Simulation summary

crystal, case, theory, remark, E_ads per H2O on the clean slab (negative if exothermic) [eV]
a free-standing (110) film of 8 cation layers cut from tetragonal (P42/nmc) HfO2, "indexed on a 3.6 × 3.6 × 5.2 Å cell, with 2 H2O taken up on each face per 26 Å² cell", HSE06 on r2SCAN+rVV10 geometries, the same calculation in r2SCAN+rVV10 missed its lab check; the bare film is only metastable; it may have no barrier to the lower form; only metastable, -1.489